Calculated properties

Compound  System  Theory  Remark  Result
hydroxylated bixbyite Y2O3(111), with 3.1 bridging OH per nm², after adsorbing 3.1 HCl per nm²  1.94 nm² cell  RPBE//r2SCAN+rVV10  a rebuilt layer, which a real surface needn't reach  shift of the vacuum level from the unmodified surface, relative to the potential deep in the slab 0.94 eV
a-SiO2 (4.1 F/nm²)  Hf atom (bonded to 4 F, and to 2 O of the surface) of intact adsorbed HfF4, coverage 0.69 × 10¹⁴ cm⁻²  PBEsol ΔSCF on r2SCAN+rVV10 geometries  its lab check passed, but had no case like this; one small patch, and a learned potential made the glass; the surface is metastable, as it has a lower form; its calibration, in a metal, may not carry over; less sure for a transition metal in a compound  Hf 4f7/2 core ionization energy (relative to the vacuum level of the surface with no adsorbate, calibrated using one experimental peak) 23.47 eV
one Se atom on free-standing monolayer h-BN with a 21.8° tilt grain boundary of pentagons and heptagons containing N–N bonds  saddle-point configuration for permeation, upper denotes one of the optimized defect's two different faces  HSE06-D3(BJ) on r2SCAN+rVV10 geometries  bonds of the sheet break open; the gap may be that of the cell's other boundary  theoretical E_gap(Γ) for a sheet supercell of 96 atoms 3.31 eV
isolated slab with 6 metal-atom layers built from bulk antipolar Pbca Hf0.5Zr0.5O2 in the (001) orientation  Miller indices w.r.t. a = 10.0, b = 5.2, c = 5.1 Å, alternating Hf/Zr planes, clean, 1 V_O and 2 Gd_Hf per 53 Å², dopants in the outermost cation plane  one-shot HSE06 on r2SCAN+rVV10 orbitals and geometries  the same calculation in r2SCAN+rVV10 missed its lab check; includes a lasting rearrangement of the host; the doped film is only metastable with the dopants in the middle; includes a rearrangement of a face with the dopants in the middle  seg. energy w.r.t. mid-slab (favorable if negative) -0.586 eV per Gd